First-principles data

With ωB97M-V//r2SCAN+rVV10, we obtain for the reaction Zn* + ZrCl4(g) → [1 Zr in Zn's place, with 2 Cl adsorbed]* + ZnCl2(g) at a top Zn atom (originally bonded to 3 O) on bare wurtzite ZnO(10-10) (1.34 nm² cell) (remark: not checked against measurements) a reaction energy of the conversion of -3.14 eV. Calculations on the reaction La* + Al(CH3)3(g) → [1 Al in La's place]* + La(CH3)3(g) at a top La atom (originally bonded to 6 O) on hexagonal La2O3(0001) with no adsorbed species (1.20 nm² cell) with HSE06-D3(BJ)//r2SCAN+rVV10 (remark: not checked against measurements) yield a reaction energy of the conversion of 4.28 eV. With RPBE//r2SCAN+rVV10, we obtain for the reaction Hf* + MoF6(g) → [1 Mo in Hf's place, with 2 F adsorbed]* + HfF4(g) at a top Hf atom (originally bonded to 6 O) on bare m-HfO2(-111) surface (1.31 nm² cell) (remark: not checked against measurements) a reaction energy of the conversion of -2.08 eV. With rev-vdW-DF2//r2SCAN+rVV10, we obtain for the reaction Ga* + NbCl5(g) → [1 Nb in Ga's place, with 2 Cl adsorbed]* + GaCl3(g) at a top Ga atom (originally bonded to 3 O) on clean β-Ga2O3(010) (1.37 nm² cell) (remark: not checked against measurements; the surface is metastable, as it has a lower form) a reaction energy of the conversion of -4.09 eV. With ωB97M-V//r2SCAN+rVV10, we obtain for the reaction Fe* + Al(CH3)3(g) → [1 Al in Fe's place]* + Fe(CH3)3(g) at a top Fe atom (originally bonded to 5 O) on bare alpha-Fe2O3(01-12) (1.35 nm² cell) (remark: not checked against measurements) a reaction energy of the conversion of -0.47 eV. Calculations on the reaction Mg* + TaCl5(g) → [1 Ta in Mg's place, with 3 Cl adsorbed]* + MgCl2(g) at a top Mg atom (originally bonded to 5 O) on clean MgO(100) surface (1.41 nm² cell) with HSE06-D3(BJ)//r2SCAN+rVV10 (remark: not checked against measurements) yield a reaction energy of the conversion of -2.01 eV. With HSE06-D3(BJ)//r2SCAN+rVV10, we obtain for the reaction Zr* + TaCl5(g) → [1 Ta in Zr's place, with 1 Cl adsorbed]* + ZrCl4(g) at a top Zr atom (originally bonded to 6 O) on bare m-ZrO2(-111) surface (1.33 nm² cell) (remark: not checked against measurements) a reaction energy of the conversion of -1.30 eV. With HSE06-D3(BJ)//r2SCAN+rVV10, we obtain for the reaction Al* + Ga(CH3)3(g) → [1 Ga in Al's place]* + Al(CH3)3(g) at a top Al atom (originally bonded to 3 O) on bare alpha-Al2O3(0001) (1.37 nm² cell) (remark: not checked against measurements) a reaction energy of the conversion of 2.26 eV. With RPBE//r2SCAN+rVV10, we obtain for the reaction Ti* + SiF4(g) → [1 Si in Ti's place]* + TiF4(g) at a top Ti atom (originally bonded to 5 O) on adsorbate-free anatase TiO2(101) (1.55 nm² cell) (remark: not checked against measurements) a reaction energy of the conversion of 0.75 eV. With r2SCAN+rVV10, we obtain for the reaction Co* + SiCl4(g) → [1 Si in Co's place, with 2 Cl adsorbed]* + CoCl2(g) at a top Co atom (originally bonded to 5 O) on clean CoO(100) surface (1.42 nm² cell) (remark: not checked against measurements) a reaction energy of the conversion of -1.31 eV. Calculations on the reaction Sn* + MoF6(g) → [1 Mo in Sn's place, with 2 F adsorbed]* + SnF4(g) at a top Sn atom (originally bonded to 5 O) on bare rutile SnO2(110) (1.29 nm² cell) with HSE06-D3(BJ)//r2SCAN+rVV10 (remark: not checked against measurements; sensitive to the slab's thickness) yield a reaction energy of the conversion of -0.60 eV. With HSE06-D3(BJ)//r2SCAN+rVV10, we obtain for the reaction In* + SiBr4(g) → [1 Si in In's place, with 1 Br adsorbed]* + InBr3(g) at a top In atom (originally bonded to 5 O) on pristine bixbyite In2O3(111) surface (1.78 nm² cell) (remark: not checked against measurements) a reaction energy of the conversion of -3.05 eV. With HSE06-D3(BJ)//r2SCAN+rVV10, we obtain for the reaction Cu* + Al(CH3)3(g) → [1 Al in Cu's place, with 2 CH3 adsorbed]* + Cu(CH3)(g) at a top Cu atom (originally bonded to 1 O) on clean Cu2O(111) surface (1.24 nm² cell) (remark: not checked against measurements) a reaction energy of the conversion of -1.90 eV. Calculations on the reaction Ca* + TiCl4(g) → [1 Ti in Ca's place, with 2 Cl adsorbed]* + CaCl2(g) at a top Ca atom (originally bonded to 5 O) on clean CaO(100) surface (1.37 nm² cell) with HSE06-D3(BJ)//r2SCAN+rVV10 (remark: not checked against measurements) yield a reaction energy of the conversion of -2.48 eV. Calculations on the reaction Ni* + BBr3(g) → [1 B in Ni's place, with 1 Br adsorbed]* + NiBr2(g) at a top Ni atom (originally bonded to 5 O) on clean NiO(100) surface (1.38 nm² cell) with HSE06-D3(BJ)//r2SCAN+rVV10 (remark: not checked against measurements) yield a reaction energy of the conversion of -0.60 eV. Calculations on the reaction Cr* + BCl3(g) → [1 B in Cr's place]* + CrCl3(g) at a top Cr atom (originally bonded to 5 O) on clean Cr2O3(01-12) surface (1.32 nm² cell) with r2SCAN+rVV10 (remark: not checked against measurements) yield a reaction energy of the conversion of 1.35 eV. With ωB97M-V//r2SCAN+rVV10, we obtain for the reaction Y* + TiCl4(g) → [1 Ti in Y's place, with 1 Cl adsorbed]* + YCl3(g) at a top Y atom (originally bonded to 5 O) on pristine bixbyite Y2O3(111) surface (1.94 nm² cell) (remark: not checked against measurements) a reaction energy of the conversion of -1.88 eV.